DFT results

- Sc4Sb3Se [Pmm2]: r2SCAN meta-GGA elastic constant C<sub>44</sub> 61.9 GPa, elastic constant C<sub>55</sub> 35.3 GPa, elastic constant C<sub>66</sub> 60.6 GPa
- Li<sub>2</sub>O [P4<sub>2</sub>/mnm]: HSE06 hybrid DFT calculated min. direct gap 5.21 eV, calculated E<sub>g</sub> (with SOC) 5.21 eV; vs measured: Li2O (Fm-3m): band gap 8.0 eV (single crystal)